First-principles data

According to ωB97X-D3(BJ), gaseous IrCp(CO)(PMe3)⁻ (doublet, anion of: carbonyl(cyclopentadienyl)(trimethylphosphine)iridium) (remark: the ion is at best metastable) has a Hirshfeld charge q(Ir) of -0.10 e, a Hirshfeld (stockholder) charge of coordinated cyclopentadienyl of -0.56 e, a sum of Hirshfeld atomic charges over the CO ligand of -0.34 e, a Hirshfeld charge on the trimethylphosphine ligand of 0.00 e, a spin population (Hirshfeld) of the iridium atom of 0.47 and a Hirshfeld spin population on the Cp ligand of 0.21.